Simulation summary

tetragonal GaMoHf4 [P4/mcc] by HSE06 => computed bandgap 0.00 eV
stannite ZnCu2SiTe4, +1.5% biaxial strain parallel to (110) by HSE06 => computed bandgap 0.92 eV; vs lab value: unstrained ZnCu2SiTe4 (stannite, I-42m): band gap = 1.47 eV (300 K, direct)
CsPbBr3 [P4/mbm] by LDA => electron effective mass 0.23 m0
rhombohedral stannic selenide [R-3m], using the ZrSe2 cell parameters by LDA => G_H 18.42 GPa, Hill-averaged Young's modulus 47.41 GPa, elastic stiffness constant C11 119.3 GPa, elastic stiffness constant C12 40.06 GPa, elastic stiffness constant C13 19.55 GPa
orthorhombic Li2Pt3Ti [Cmmm] by PBEsol => elastic-constant Debye temperature T_D 309.8 K
orthorhombic AuS2Cl [C222_1], uniaxial strain ∥ [100]: -0.5% by r2SCAN+D3(BJ) => orientationally averaged effective hole mass (harmonic average) 0.762 m0, median ħω of optical transitions 2.479 eV, strain energy 0.245 meV atom⁻¹, longitudinal stress in uniaxial tension (+) or compression (−) -0.576 GPa
orthorhombic elemental chlorine [Cmce] by RS-DDH => computed smallest direct gap 6.052 eV
rhombohedral BiCd2SbO6 [R-3] by HSE06 => computed bandgap 3.33 eV
tetragonal ordered W0.75Mo0.25O3 [I4mm], +2% (110) biaxial strain, out-of-plane dimension fixed by r2SCAN (remark: doubtful) => orientationally averaged effective hole mass (harmonic average) 1.637 m0
monoclinic NiPtCoFe [P2/m] by EAM (force field) (remark: without LO-TO splitting) => highest Γ-point phonon frequency 290 cm^-1
orthorhombic Mg2PbSe2Te [Immm], uniaxial strain ∥ [001]: +2.25% by r2SCAN => mean atomic volume 26.2 Å³/atom
triclinic Mg4SiGe3P2As6 [P1], uniaxial strain ∥ [001]: -0.75% by PET-OMat-S (machine-learned potential) => mean atomic volume 24.3 Å³/atom
C4H8CuN2O4 [P21/c] by r2SCAN+D3(BJ) (remark: doubtful) => electron effective mass 5.29 m0
triclinic Al7N3Sb2As2 [P1], using the Ga7N3Sb2As2 cell parameters by HSE06 => lowest photon energy hν with α ≥ 10 μm⁻¹ 2.207 eV, optical reflectivity at a wavelength of 589 nm 34.03 %, n at 589 nm 3.766, optical extinction coefficient at a wavelength of 589 nm 0.348, n at 193 nm 1.814, optical extinction coefficient at a wavelength of 193 nm 2.285
rhombohedral ScSbSeTe2 [R3m] by vdW-DF-cx => electron effective mass 1.12 m0
monoclinic CdSr2BaTe4 [P2/m] by r2SCAN (remark: doubtful) => electron effective mass 0.16 m0
orthorhombic ordered Ga2Te0.75Se0.25 [Amm2] by mBEEF => computed bandgap 0.00 eV
monoclinic Ag2B2S2TeSe [C2] by SCAN+rVV10 => orientationally averaged effective hole mass (harmonic average) 0.524 m0
monoclinic Rh2CaSrO6 [C2/m] by HSE06 => computed bandgap 0.00 eV
orthorhombic YBa4SbS8 [Cmmm] by MACE-MPA-0 (machine-learned potential) => mean atomic volume 30.0 Å³/atom
cubic Ag3Pt [Pm-3m], [001], [110] shear strain component = +3.6% by LDA => density of states within about 0.2 eV of the Fermi energy 0.280 states/eV per atom, Fermi velocity averaged over the Fermi surface 8.628 10⁵ m/s
MgLi2SiS4 [Ama2] by r2SCAN (remark: doubtful: it includes the strain energy of another functional's geometry) => enthalpy of formation -1.13 eV atom⁻¹
monoclinic C4H6N6O3 [C2/c], at a pressure of 1 GPa by r2SCAN+D3(BJ) (remark: doubtful) => orientationally averaged effective hole mass (harmonic average) 4.112 m0
trigonal NiPt4Co5 [P3m1] by MS-B86bl => total magnetic moment per atom 1.13 μB per atom
orthorhombic PdTeSe [Pmn2_1] by r2SCAN => cell parameter a 4.004 Å, b 5.222 Å, lattice constant c 6.711 Å, crystallographic density D_x 7.407 g/cc, mean NN distance 2.625 Å
orthorhombic carbon dioxide [Pbcn] by HSE06+D3 => ΔE relative to P42/mnm 4.77 meV atom⁻¹
trigonal ordered Cd0.625Hg0.375S [P3m1], ordered, space group P3m1, 25% unlike pairs by PET-OMat-S (machine-learned potential) => enthalpy of formation -0.45 eV atom⁻¹
orthorhombic MoNb5 [Cmmm] by PET-OMat-S (machine-learned potential) (remark: without LO-TO splitting) => highest Γ-point phonon frequency 235 cm^-1
orthorhombic In2NaCl3 [Immm] by HSE06 => enthalpy of formation -1.19 eV atom⁻¹
rock-salt ZnS [Fm-3m] by r2SCAN => K_0 98 GPa; vs lab value: bulk modulus = 103.6 GPa (6-coordinate, high-pressure phase)
monoclinic MgSiS3 [C2/c] by TASK => orientationally averaged effective hole mass (harmonic average) 1.174 m0
triclinic C12H4I4Te2S4 [P-1] by HSE06+D3(BJ) => mean atomic volume 19.1 Å³/atom